Calculations on S at the P position in MoP (space group P3m1, trigonal) (1 in 18) with DFT (PBE) yield an electronic density of states near the Fermi level (within about 0.4 eV) of 0.394 states/eV per atom.
With AM05, we obtain for TiCoNiSi6 (space group P3m1, trigonal) an electronic density of states near the Fermi level (within about 0.4 eV) of 0.284 states/eV per atom.
Calculations on a neutral Ti-on-Al antisite (site 1 of 8) in Ti3MoAl8 (space group Imm2) (24-atom cell) with DFT (PBEsol) yield an electronic density of states near the Fermi level (within about 0.4 eV) of 0.583 states/eV per atom.
Calculations on Sn at the P position in Li2GaPTe (space group P4/mmm, tetragonal) (1 in 5) with LAK (remark: doubtful) yield an electronic density of states near the Fermi level (within about 0.4 eV) of 0.212 states/eV per atom.
Calculations on GeSiCSn (space group R3m, rhombohedral) with PBE+D3 yield an electronic density of states near the Fermi level (within about 0.4 eV) of 0.058 states/eV per atom.
With DFT (PBEsol), we obtain for Ag substituting for Li in Li (space group Im-3m) (1 in 54) an electronic density of states near the Fermi level (within about 0.4 eV) of 0.480 states/eV per atom.
Calculations on a neutral Ti monovacancy (next to 3 C and 3 N) in Hf3Ti3C2N4 (space group Cm, monoclinic) (36-atom cell) with DFT (PBEsol) yield an electronic density of states near the Fermi level (within about 0.4 eV) of 0.248 states/eV per atom.
Calculations on alpha-Ta5Si3 with DFT (PBEsol) yield an electronic density of states near the Fermi level (within about 0.4 eV) of 0.364 states/eV per atom.
Calculations on MgSc2Ga2 (space group P4/mbm) with DFT (PBEsol) yield an electronic density of states near the Fermi level (within about 0.4 eV) of 0.703 states/eV per atom.
With DFT (PBE), we obtain for a two-dimensional (2D) nanosheet of TiSnS2Te2 an electronic density of states near the Fermi level (within about 0.4 eV) of 0.365 states/eV per atom.
With DFT (PBEsol), we obtain for Mo at the Zr position in Zr2InN (space group P63/mmc, hexagonal) (1 in 16) an electronic density of states near the Fermi level (within about 0.4 eV) of 0.427 states/eV per atom.
With r²SCAN+SOC, we obtain for W2MoGe2Si4 (space group Cm, monoclinic) an electronic density of states near the Fermi level (within about 0.4 eV) of 0.135 states/eV per atom.
Calculations on La at the Sr position in Sr2TiRuO6 (space group P4/mmm, tetragonal) (1 in 8) with DFT (LDA) yield an electronic density of states near the Fermi level (within about 0.4 eV) of 0.330 states/eV per atom.
Calculations on neutral Ni on the Zr site in C15b ZrNi5 (24-atom cell) with AM05 (remark: doubtful) yield an electronic density of states near the Fermi level (within about 0.4 eV) of 1.419 states/eV per atom and a spin polarization near EF of -12.47 %.
With DFT (LDA), we obtain for Se at the N position in InAlNSb (space group R3m, rhombohedral) (25% Se) an electronic density of states near the Fermi level (within about 0.4 eV) of 0.213 states/eV per atom.
Calculations on In at the Ag position in LiAg2 (space group P-3m1, trigonal) (1 in 18) with vdW-DF-cx (remark: doubtful) yield an electronic density of states near the Fermi level (within about 0.4 eV) of 0.235 states/eV per atom.
Calculations on Ag3Cu3Sn2 (space group Pmm2, orthorhombic) with r²SCAN+rVV10 yield an electronic density of states near the Fermi level (within about 0.4 eV) of 0.254 states/eV per atom.
Calculations on Zr at the Ti position (site 3 of 3) in Ti3Ta5C4 (space group P3m1, trigonal) (11.1% Zr) with DFT (r2SCAN) yield an electronic density of states near the Fermi level (within about 0.4 eV) of 0.580 states/eV per atom.
With DFT (PBE), we obtain for a neutral N monovacancy (next to 2 Ti and 4 Zr) in ordered Zr0.5Ti0.5N (space group P4/mmm, tetragonal) (32-atom cell) an electronic density of states near the Fermi level (within about 0.4 eV) of 0.411 states/eV per atom.
Calculations on a neutral Nb vacancy in TiNbCN (space group R3m) (28-atom cell) with DFT (PBEsol) yield an electronic density of states near the Fermi level (within about 0.4 eV) of 0.287 states/eV per atom.
Calculations on a neutral Ga self-interstitial in GaAl11 (space group Amm2, orthorhombic) (36-atom cell) with DFT (PBEsol) yield an electronic density of states near the Fermi level (within about 0.4 eV) of 0.406 states/eV per atom.
Calculations on Hf2CSn MAX phase (space group P63/mmc, hexagonal) with DFT (PBE) (remark: doubtful) yield an electronic density of states near the Fermi level (within about 0.4 eV) of 0.345 states/eV per atom.
Calculations on neutral Sc on the Ni site in ScNi2 (space group Fd-3m, cubic) (24-atom cell) with DFT (PBEsol) yield an electronic density of states near the Fermi level (within about 0.4 eV) of 0.772 states/eV per atom.
Calculations on vanadium at the Mo position in MoAlB (space group C2/c, monoclinic) (1 in 10) with DFT (PBEsol) yield an electronic density of states near the Fermi level (within about 0.4 eV) of 0.231 states/eV per atom.
With DFT (LDA), we obtain for a neutral Cu monovacancy in CuZnO2 (space group P3m1, trigonal) (36-atom cell) an electronic density of states near the Fermi level (within about 0.4 eV) of 0.605 states/eV per atom.
Calculations on Co at the Ni position (next to 2 Ag and 10 Ni) in Ni7Ag (space group Fm-3m, cubic) (14.3% Co) with DFT (PBEsol) yield an electronic density of states near the Fermi level (within about 0.4 eV) of 1.468 states/eV per atom, a spin polarization near EF of -65.13 %, a net spin magnetization integrated over the cell of 4.818 Bohr magnetons and a maximum local spin moment of 1.700 Bohr magnetons.
With DFT (PBE), we obtain for the (100) face of PtNiGe2 (space group Pmn21, orthorhombic) (7.2 Å film) an electronic density of states near the Fermi level (within about 0.4 eV) of 0.502 states/eV per atom.
With RPBE, we obtain for ordered Zr0.25Ti0.75N (space group C2/m, monoclinic) an electronic density of states near the Fermi level (within about 0.4 eV) of 0.407 states/eV per atom.
Calculations on YScIn2N4 (space group P4/mmm, tetragonal) with DFT (PBEsol) yield an electronic density of states near the Fermi level (within about 0.4 eV) of 0.021 states/eV per atom.
Calculations on Pd at the Pt position in Pt2Si3 (space group P63/mmc, hexagonal) (1 in 12) with DFT (PBE) yield an electronic density of states near the Fermi level (within about 0.4 eV) of 0.295 states/eV per atom.
Calculations on neutral interstitial H in WN (space group P3m1, trigonal) (36-atom cell) with DFT (PBEsol) yield an electronic density of states near the Fermi level (within about 0.4 eV) of 0.601 states/eV per atom.
With LAK, we obtain for ordered Sn0.375Ge0.625 (space group Amm2, orthorhombic) an electronic density of states near the Fermi level (within about 0.4 eV) of 0.070 states/eV per atom.